compound  symmetry  system  theory  remark  result
fluorinated (010)-oriented beta-phase Ga2O3, fluorine areal density 11.6×10¹⁴ cm⁻²  -  reaction Ga* + 3 F* + 2 THF(g) → Ga vacancy + GaF3(THF)2(g) at a top Ga atom (originally bonded to 3 F and 2 O), periodic surface cell, 1.37 nm² in area  RPBE//r2SCAN+rVV10  not checked against measurements; the surface is metastable, as it has a lower form  overall ΔE per removed atom 1.10 eV
SiH3CH3* scission to SiH2CH3* + H* on Si-terminated RhSi (011) (MnP structure type, axis convention b < a < c) precovered by 8.8 Cl nm⁻²  -  slab area 1.58 × 10⁻¹⁴ cm² per cell  optB88-vdW//rev-vdW-DF2  the same calculation in rev-vdW-DF2 missed its lab check on clean surfaces' barriers; it binds differently on the clean surface  change in apparent activation energy relative to the clean surface, both measured from the gas phase 0.40 eV
ZrSiO4  I41/amd  N on O's site next to P on Si's site, charge +1, spin 1/2, about Cs symmetry, nucleus: O with 1 P at 1.54 Å and 2 Zr at 2.24 to 2.37 Å, 2.65 Å from the atom with the most spin, mean of 2 alike  DD-PBE0 on HSE06 geometries  -  ¹⁷O hyperfine coupling (Axx + Ayy + Azz)/3 -3.10 MHz; ¹⁷O dipolar hyperfine coupling T (A∥ = a_iso + 2T) -5.37 MHz; oxygen-17 quadrupole coupling constant (QCC) -5.34 MHz; N↑ − N↓ in the atom's Voronoi cell 0.027 electrons
monoclinic HfO2  P21/c  Al on Hf's site next to Zr on Hf's site, charge -1, atom: Al with 6 O at 1.85 to 2.11 Å, part of the defect  r2SCAN ΔSCF  such values missed their lab check, which had only other elements  Al 2p binding energy minus that of aluminum substituting for hafnium in charge state -1 0.01 eV; initial-state contribution to the Al 2p core-level shift relative to substitutional Al on the Hf site in charge state -1 0.02 eV; core-hole screening contribution to the Al 2p binding-energy shift with respect to substitutional Al_Hf with charge -1 -0.01 eV